First-principles data

PET-MAD-S 1.6 (machine-learned potential) predicts that the (100) surface plane of monoclinic Cd3Hg2S3Se2 (#5) (4.7 Å thick layer) has a specific surface energy of 0.41 J/m².
r²SCAN+rVV10 predicts that the (010) surface plane of triclinic LiC2HO2 (#2) (4.7 Å thick layer) (remark: doubtful: it includes the strain energy of another functional's geometry) has a specific surface energy of 0.40 J/m².
SG4 gives the (110) surface plane of tetragonal Ca5AuZn4 (#123) (7.6 Å thick layer) (remark: doubtful: it includes the strain energy of another functional's geometry) a specific surface energy of 0.78 J/m².
r²SCAN gives the (11-20) surface plane of trigonal CoAuAgSn2 (#156) (8.7 Å thick layer) (remark: doubtful: the cells may differ in a second way, such as a distortion that only some of them made, so their differences needn't come from the stated change) a specific surface energy of 0.48 J/m².
GGA-PBEsol predicts that the (100) surface plane of orthorhombic SrAgZn2In (#44) (8.7 Å thick layer) has a specific surface energy of 0.84 J/m².
rMS-RPBEl gives the (100) surface plane of tetragonal CaMnNiP2 (#119) (7.5 Å thick layer) (remark: doubtful: it includes the strain energy of another functional's geometry) a specific surface energy of 1.24 J/m².
r²SCAN predicts that the (110) surface plane of tetragonal IrNiO4 (#109) (6.6 Å thick layer) (remark: doubtful) has a specific surface energy of 1.82 J/m².
r²SCAN predicts that the (10-10) surface plane of hexagonal Mg3Y3CuGe2 (#189) (18.6 Å thick layer) has a specific surface energy of 1.29 J/m².
r²SCAN+D3(BJ)+SOC gives the (100) surface plane of tetragonal BaCaSb (#129) (7.4 Å thick layer) a specific surface energy of 0.57 J/m².
vdW-DF-cx gives the (10-10) surface plane of hexagonal Ca2Mg3Ir (#194) (5.1 Å thick layer) (remark: doubtful: it includes the strain energy of another functional's geometry) a specific surface energy of 1.00 J/m².
HSE predicts that the (10-10) surface plane of rhombohedral SrCa2MgAu4 (#166) (4.3 Å thick layer) (remark: doubtful: it includes the strain energy of another functional's geometry) has a specific surface energy of 0.65 J/m².
r²SCAN gives the (101) surface of AgSn (I4/m) (8.9 Å film) a specific surface energy of 0.53 J/m².